compound	symmetry	case	method	remark	result
cubic BN	-	(C_B + C_N) complex	r²SCAN	-	transition level above valence band (+1/0) -0.15 eV
BaNiSi2	Pmmn	(011) surface, top layer Ba, then Si	r²SCAN	-	work function 2.59 eV
CaZnO2	Pna2_1	Li_Zn defect	r²SCAN with HSE06 band edges	-	emission width at 300 K (electron capture at charge 0) 0.56 eV
SbSe2	C2/m	-	r²SCAN+rVV10	-	exfoliation energy 19.8 meV/Å²; exfoliation energy 107 meV/atom; layer ionisation energy 5.25 eV
La6WO12	R-3	O_i defect	HSE	-	transition level above valence band (+2/0) 1.02 eV; transition level below conduction band (+2/0) 3.55 eV; transition level above valence band (0/-2) 1.96 eV; transition level below conduction band (0/-2) 2.61 eV
Sr2ZnP2	Ibam	C on P's site	r²SCAN+rVV10 with HSE06 band edges	-	unpaired electrons (charge +2) 1; unpaired electrons (charge 0) 1; unpaired electrons (charge -1) 0.00
tetradymite Bi2Te2S	-	N_Te defect, at the chemical potential limit most favorable to the defect	r²SCAN+rVV10 with HSE06 band edges	-	formation energy with Fermi level at valence band top (charge 0) 3.44 eV; formation energy with Fermi level at valence band top (charge -1) 3.44 eV
Cu2MoS4	P-42m	Mg on Cu's site, in the growth that favours it most	r²SCAN+rVV10 with HSE06 band edges	further charges may be stable	formation energy with Fermi level in mid gap 2.10 eV
Ag0.333Cu2.667PSe4	Pmn2_1	randomly substituted solid solution	HSE	-	computed band gap 1.06 eV
KPaI6	C2/m	-	r²SCAN+rVV10	-	energy above hull 0.0 meV/atom; cohesive energy 3.26 eV/atom; density 4.60 g/cm³; formation energy with spin-orbit coupling -1.204 eV/atom
double perovskite Ba2ScTaO6	-	Sc_Ta defect, at the chemical potential limit most favorable to the defect	r²SCAN with HSE06 band edges	further charges may be stable	formation energy with Fermi level in mid gap -1.30 eV
Ba3Zn6Si4TeO20	C2/m	(010) surface, ending in Si2O4 over Zn2O2, from the bulk band edges	HSE	-	electron affinity 3.04 eV
C10H8Dy2N4O14S	C2/c	V_C defect, Wyckoff site 8f, x = 0.08, y = 0.48, z = 0.09	r²SCAN+rVV10 with HSE06 band edges	-	unpaired electrons (charge +1) 1; unpaired electrons (charge 0) 0.00; unpaired electrons (charge -1) 1
Sc5Se8	C2/m	(20-1) surface, top layer half a layer of Sc, then 3 Se	r²SCAN+rVV10	-	surface energy 0.63 J/m²
monoclinic Ga2O3	-	(N_O + Zn_Ga) complex	PBE0	N_O–Zn_Ga(+1) is lower with its parts further apart; N_O–Zn_Ga(+1) has rearranged away from the named sites; the host may rearrange around N_O–Zn_Ga(+1)	transition level above valence band (+2/+1) 1.83 eV; transition level above valence band (+1/0) 2.13 eV
Th2Pd2In	P4/mbm	(100) surface, top layer In, then Pd and, on the other side, top layer Pd, then Th	r²SCAN	-	mean surface energy 1.36 J/m²; mean tensile surface stress averaged over directions 1.1 N/m